Simulation summary

Ce2Ta2C3 in R-3m, No. 166 / r²SCAN / largest atomic moment 0.62 μB / magnetisation 0.00 T / size of the spin polarisation at Fermi level 0.00 % / lead of parallel spins over the best other order -11 meV per magnetic atom
Al23VTe14S22 in P1, No. 1 / r²SCAN+rVV10 (remark: the magnetic order is undecided) / largest atomic moment 1.78 μB / magnetisation 0.01 T / lead of parallel spins over the best other order 0.0 meV per magnetic atom
GaCr14Te28 in P-3, No. 147 / r²SCAN+rVV10 (remark: the magnetic order is undecided) / largest atomic moment 3.09 μB / magnetisation 0.00 T / size of the spin polarisation at Fermi level 0.00 % / lead of parallel spins over the best other order -2 meV per magnetic atom
Fe4Ni5Pt3 in Pmmm, No. 47 / r²SCAN / largest atomic moment 3.26 μB / magnetisation 1.40 T / size of the spin polarisation at Fermi level 65 % / lead of parallel spins over the best other order 78 meV per magnetic atom
Zr3Co4Ge2Si2 in Immm, No. 71 / r²SCAN / largest atomic moment 1.07 μB / magnetisation 0.00 T / size of the spin polarisation at Fermi level 0.00 % / lead of parallel spins over the best other order -21 meV per magnetic atom
ScTi3Ni3Pt9 in C2/m, No. 12 / r²SCAN / largest atomic moment 0.28 μB / magnetisation 0.03 T / size of the spin polarisation at Fermi level 58 % / lead of parallel spins over the best other order 6 meV per magnetic atom
CoFe2O4 in P4122 / r²SCAN+U / largest atomic moment 3.94 μB / magnetisation 0.47 T / lead of parallel spins over the best other order -207 meV per magnetic atom [lab value: CoFe2O4 (Fd-3m): saturation magnetisation 0.528 T (293 K)]
Ruddlesden–Popper Sr3Fe2O5F2 / r²SCAN+U / largest atomic moment 3.78 μB / magnetisation 0.00 T / lead of parallel spins over the best other order -316 meV per magnetic atom